NaLi2InF6 (space group R3), point defect Zn_Li (site 1 of 2), 1 in 8
functional: PET-OMat-S (machine-learned potential)
substitution energy: 3.0 eV

Li2PbGeSe4 (space group I-42m), neutral point defect Ge_Li, 32-atom cell, from the pure elements
functional: SevenNet-0 (machine-learned potential)
formation energy: 2.0 eV

Pd7In3 (space group C2/m), (010) facet, 8.2 Å film
functional: r2SCAN meta-GGA
density of states within about 0.2 eV of the Fermi level: 0.391 states/eV per atom

Zr3Ta2AlC2 (space group P3m1), (11-20) facet, 7.9 Å film
functional: HISS
density of states within about 0.2 eV of the Fermi level: 0.440 states/eV per atom

Rb2AsP2 (space group Fmmm), neutral point defect Vac_As, 30-atom cell, from the pure elements
functional: r2SCAN meta-GGA
formation energy: 1.7 eV

MgAu6Ge (space group P4/mmm), point defect Sn_Ge, 1 in 4
functional: DFT-LDA
density of states within about 0.4 eV of the Fermi level: 0.363 states/eV per atom

Mg14ZnSi (space group P-6m2), neutral point defect Vac_Mg (next to 10 Mg, 1 Si and 1 Zn), 32-atom cell
functional: r2SCAN+rVV10
density of states within about 0.4 eV of the Fermi level: 0.374 states/eV per atom

BeHgS2 (space group R3m)
functional: r2SCAN meta-GGA
calculated widest gap near the Fermi level: 1.209 eV
calculated gap between filled and empty levels: 1.209 eV

Ag4Cu5 (space group C2/m)
functional: PET-OMat-S (machine-learned potential)
bulk modulus: 110 GPa

LaNiAl4Ge2 (space group R-3m), (10-10) facet, 3.6 Å film
functional: PET-OMat-S (machine-learned potential)
surface energy: 1.2 J/m²

Mn3Co2 (space group C2/c)
functional: r2SCAN meta-GGA
remark: without LO-TO splitting
highest zone-center phonon frequency: 318 cm⁻¹

RbSb2Se4 (space group P-1)
functional: HSE06 hybrid DFT
volume: 33 Å³ per atom

BaTiO3 (space group C2221), point defect S_O (site 3 of 5), 1 in 18
functional: HSE06 hybrid DFT
calculated widest gap near the Fermi level: 2.380 eV
calculated gap between filled and empty levels: 2.380 eV
experiment: BaTiO3 (P4mm): band gap 3.3 eV (n-type)

Pd5Al6 (space group C2/m), neutral Pd vacancy (site 1 of 3), 33-atom cell, Al-rich
functional: MACE-MPA-0 (machine-learned potential)
formation energy: 0.5 eV

TaW3Se6Te2 (space group Pmm2), point defect Ga_W (site 2 of 3), 1 in 6
functional: rVV10
density of states within about 0.4 eV of the Fermi level: 0.524 states/eV per atom

Rh3Al4 (space group R-3m)
functional: r2SCAN meta-GGA
formation energy: -1.0 eV per atom